{"compound": "monoclinic ZrO2", "system": "Ta_Zr–V_O complex, charge -3, on the O site with 3 Zr at 2.05 to 2.16 Å, atom: Ta with 4 O at 2.03 to 2.17 Å and 2 Zr at 2.77 to 2.83 Å, part of the defect", "method": "PBEsol ΔSCF on r2SCAN geometries", "remark": "such values missed their lab check, which had only other elements; the frozen core may make Ta's shifts 10 to 20% too large; less sure, as charge may have moved towards the hole", "core-level Ta 4f binding-energy shift (relative to Ta on Zr's site at charge +1) [eV]": -4.46}